{"compound": "a-InGaZnO (In:Ga:Zn = 1:3:2)", "system": "Ga atom (bonded to 4 O; 3.29 Å from the defect) at interstitial H (charge +1; as a hydroxyl; nearest metals Ga at 2.3 Å, Zn at 2.4 Å, Ga at 3.3 Å, Zn at 3.3 Å and Zn at 3.4 Å)", "method": "r2SCAN", "remark": "such values missed their lab check; a learned potential made the glass", "C_Q(⁷¹Ga) [MHz]": -18.4, "quadrupolar asymmetry": 0.06}
{"compound": "amorphous In-Ga oxide (In:Ga = 1:5)", "system": "Ga atom (neighbours O at 1.83, 1.84, 1.88 and 1.91 Å; nearest metal Ga at 2.83 Å; 2.77 Å from the defect) at interstitial H (charge +1; as a hydroxyl; nearest metals Ga at 2.4 Å, Ga at 2.5 Å, In at 2.5 Å, Ga at 2.8 Å and Ga at 2.9 Å)", "method": "r2SCAN", "remark": "such values missed their lab check; a learned potential made the glass; the sign means little, as η is near 1", "C_Q(⁷¹Ga) [MHz]": 21.2, "quadrupolar asymmetry": 0.92}
{"compound": "amorphous In-Ga-Zn oxide (In:Ga:Zn = 1:2:1)", "system": "Ga atom (bonded to 4 O; 2.20 Å from the defect) at an O vacancy holding one H (charge +1; as H on metal; the missing O was bonded to 3 In and 1 Ga; nearest metals In at 1.9 Å, In at 2.5 Å, In at 2.6 Å, Ga at 2.7 Å and Zn at 3.0 Å)", "method": "HSE06 on r2SCAN geometries", "remark": "such values missed their lab check; a learned potential made the glass; includes a lasting rearrangement of the glass", "C_Q(⁷¹Ga) [MHz]": -22.0}
{"compound": "amorphous InGaZnO4 (cooled at 3 K/ps)", "system": "Ga atom (bonded to 5 O; 3.51 Å from the defect) at interstitial H (charge -1; as a hydroxyl; nearest metals Ga at 2.4 Å, In at 2.5 Å, In at 2.8 Å, In at 3.2 Å and Zn at 3.3 Å)", "method": "LAK on r2SCAN geometries", "remark": "such values missed their lab check; a learned potential made the glass; it may ionize in a larger cell; metals trap two of the electrons, and in HSE06 such forms are almost never as stable as charge +1; includes a lasting rearrangement of the glass", "C_Q(⁷¹Ga) [MHz]": -8.8}
{"compound": "amorphous-phase Ga₂O₃", "system": "Ga atom (bonded to 4 O; 3.91 Å from the defect) at interstitial H (charge +1; as a hydroxyl; nearest metals Ga at 2.4 Å, Ga at 2.5 Å, Ga at 2.6 Å, Ga at 2.6 Å and Ga at 2.7 Å)", "method": "HSE06 on r2SCAN geometries", "remark": "such values missed their lab check; a learned potential made the glass", "C_Q(⁷¹Ga) [MHz]": -5.4}
{"compound": "a-InGaZnO (In:Ga:Zn = 1:1:4)", "system": "Ga atom (bonded to 4 O at 1.84 to 1.90 Å), quenched structure 1, no defects", "method": "LAK on r2SCAN geometries", "remark": "such values missed their lab check; a learned potential made the glass", "C_Q(⁷¹Ga) [MHz]": 32.7}
{"compound": "a-InGaZnO (In:Ga:Zn = 2:1:1)", "system": "Ga atom (with a share of the trapped electrons; neighbours O at 1.91, 1.94 and 2.02 Å; nearest metal Zn at 2.48 Å; 1.62 Å from the defect) at an O vacancy (charge 0; the missing O was bonded to 1 Ga and 2 Zn; nearest metals Ga at 1.6 Å, Zn at 1.6 Å, Zn at 2.8 Å, Zn at 3.0 Å and Zn at 3.3 Å)", "method": "r2SCAN", "remark": "such values missed their lab check; a learned potential made the glass", "C_Q(⁷¹Ga) [MHz]": -25.0, "quadrupolar asymmetry": 0.87}
{"compound": "non-crystalline In-Ga oxide of metal composition In:Ga = 3:1", "system": "Ga atom (bonded to 5 O at 1.89 to 2.18 Å), quenched structure 2, no defects", "method": "r2SCAN", "remark": "such values missed their lab check; a learned potential made the glass", "C_Q(⁷¹Ga) [MHz]": -6.9, "quadrupolar asymmetry": 0.66}
{"compound": "amorphous Ga-Zn oxide (Ga:Zn = 5:1)", "system": "Ga atom (bonded to 4 O at 1.79 to 1.86 Å), defect-free, quenched sample 2", "method": "r2SCAN with semicore states", "remark": "such values missed their lab check; a learned potential made the glass", "C_Q(⁷¹Ga) [MHz]": -16.4}
{"compound": "amorphous Ga-Zn oxide (Ga:Zn = 2:1)", "system": "Ga atom (bonded to 5 O at 1.88 to 2.03 Å), defect-free, quenched sample 2", "method": "LAK on r2SCAN geometries", "remark": "such values missed their lab check; a learned potential made the glass", "C_Q(⁷¹Ga) [MHz]": -12.0}
{"compound": "a-InGaZnO (In:Ga:Zn = 3:2:1)", "system": "Ga atom (bonded to 4 O; 2.84 Å from the defect) at an O vacancy holding two H (charge 0; as two H on metals; the missing O was bonded to 2 In and 1 Zn; nearest metals In at 2.0 Å, Zn at 2.3 Å, In at 2.4 Å, Ga at 2.8 Å and Ga at 3.4 Å)", "method": "HSE06 on r2SCAN geometries", "remark": "such values missed their lab check; a learned potential made the glass", "C_Q(⁷¹Ga) [MHz]": -18.6}
{"compound": "amorphous In-Ga oxide (In:Ga = 2:1)", "system": "Ga atom (bonded to 6 O; 3.44 Å from the defect) at an O vacancy (charge +2; the missing O was bonded to 2 In and 2 Ga; nearest metals Ga at 2.2 Å, In at 2.6 Å, In at 2.7 Å, Ga at 2.7 Å and Ga at 3.4 Å)", "method": "LAK on r2SCAN geometries", "remark": "such values missed their lab check; a learned potential made the glass", "C_Q(⁷¹Ga) [MHz]": 18.8}